First-principles data

Compound; Space group; Functional; Result
Tl2ScInO6; R3; r2SCAN; "electron mass (in the ab plane) 0.26 m_e; electron mass (along c) 0.30 m_e"
TaAlB; Cmcm; r2SCAN; "nearest neighbours (B–B) 1.80 Å; nearest neighbours (Ta–B) 2.41 Å; nearest neighbours (Al–B) 2.47 Å"
MnTi(PO4)2; P21/m; HSE06; calculated band gap 2.91 eV
C11H15N5O3; P-1; r²SCAN+rVV10; hole mass (at 3° from [101]) 15 m_e